Mn₂Ni₁₂AlCd (space group No. 139)
functional: PBEsol
energy of formation: -0.12 eV per atom